Calculated properties

| crystal | system | functional | clamped-ion piezoelectric constant e33 [C/m²] | internal-strain part of the piezoelectric constant e33 [C/m²] | clamped-ion elastic constant C33 [GPa] |
|---|---|---|---|---|---|
| wurtzite-type ZnO with sodium substituted on 4.17% and boron on 4.17% of the cation sites | stress-free, Zn<sub>44</sub>Na<sub>2</sub>B<sub>2</sub>O<sub>48</sub> SQS supercell, one configuration, monodomain | r2SCAN+rVV10 | -0.65 | 1.91 | 318 |
| wurtzite-type Al<sub>0.75</sub>Sc<sub>0.25</sub>N containing O at 12.5% of anion sites and charge-balancing cation vacancies at 4.17% of cation sites | stress-free, Al<sub>34</sub>Sc<sub>12</sub>N<sub>42</sub>O<sub>6</sub> SQS supercell, one configuration, monodomain | r2SCAN+rVV10 | -0.45 | 2.46 | 380 |
| wurtzite-type Al<sub>0.75</sub>Sc<sub>0.25</sub>N with calcium substituted on 4.17% and zirconium on 4.17% of the cation sites | stress-free, Al<sub>32</sub>Sc<sub>12</sub>Zr<sub>2</sub>Ca<sub>2</sub>N<sub>48</sub> SQS supercell, one configuration, monodomain | r2SCAN+rVV10 | -0.50 | 2.81 | 369 |
| wurtzite AlN alloyed with Sc at 25% of the cation sites | single-domain (0001) epitaxial film, -2% biaxial strain, alloy modeled by one Al<sub>36</sub>Sc<sub>12</sub>N<sub>48</sub> SQS | r2SCAN+rVV10 | -0.63 | 2.29 | 422 |
| V-doped polar orthorhombic (Pca2_1) HfO<sub>2</sub> with V on 12.5% of the cation sites and compensating vacancies on 3.12% of the cation sites | σ = 0, Hf<sub>27</sub>V<sub>4</sub>O<sub>64</sub> SQS (one configuration), monodomain, direction 1 = longest axis, direction 3 = +P defined from the fluorite structure | r2SCAN+rVV10 | 0.53 | -2.06 | 444 |
| wurtzite GaN with Sc on 16.7% of the cation sites, with the dopants filling whole columns along c | stress-free, Ga40Sc8N48 cell, single domain | r2SCAN+rVV10 | -0.87 | 2.08 | 409 |
| cation–anion codoped Pca2₁ HfO<sub>2</sub> (Al on 3.12% of cation sites, F on 1.56% of anion sites) | σ = 0, Hf<sub>31</sub>AlO<sub>63</sub>F SQS (one configuration), monodomain, direction 1 = longest axis, direction 3 = +P defined from the fluorite structure | r2SCAN+rVV10 | 0.59 | -2.01 | 454 |
| wurtzite Al<sub>0.67</sub>Sc<sub>0.33</sub>N alloyed with Y at 16.7% of the cation sites | single-domain (0001) epitaxial film, -2% biaxial strain, alloy modeled by one Al<sub>24</sub>Sc<sub>16</sub>Y<sub>8</sub>N<sub>48</sub> SQS | r2SCAN+rVV10 | -0.61 | 2.92 | 340 |
| w-ZnO with 12.5% Al and 6.25% compensating vacancies on the cation sublattice | stress-free, Zn<sub>39</sub>Al<sub>6</sub>O<sub>48</sub> SQS supercell, one configuration, monodomain | r2SCAN+rVV10 | -0.58 | 1.93 | 314 |
| polar orthorhombic Hf<sub>0.5</sub>Zr<sub>0.5</sub>O<sub>2</sub> (space group Pca2_1) with 6.25% of the cations replaced by Y and 6.25% by Ta | Hf<sub>14</sub>Zr<sub>14</sub>Y<sub>2</sub>Ta<sub>2</sub>O<sub>64</sub> SQS (one configuration), (001) film, in-plane strain +2% biaxial, single domain, long axis labelled 1, polarization axis labelled 3 with its sense taken from the fluorite parent | r2SCAN+rVV10 | 0.59 | -2.86 | 420 |
| Pca2₁ Hf<sub>0.5</sub>Zr<sub>0.5</sub>O<sub>2</sub> with 6.25% Er on cation sites, compensated by vacancies on 1.56% of O sites | Hf<sub>15</sub>Zr<sub>15</sub>Er<sub>2</sub>O<sub>63</sub> SQS (one configuration), (111) film, in-plane strain 0% biaxial, single domain, long axis labelled 1, polarization axis labelled 3 with its sense taken from the fluorite parent | r2SCAN+rVV10 | 0.60 | -1.94 | 430 |
| Pca2₁ HfO<sub>2</sub> with 6.25% Mg on cation sites, compensated by vacancies on 3.12% of O sites | σ = 0, Hf<sub>30</sub>Mg<sub>2</sub>O<sub>62</sub> SQS (one configuration), monodomain, direction 1 = longest axis, direction 3 = +P defined from the fluorite structure | r2SCAN+rVV10 | 0.53 | -1.38 | 451 |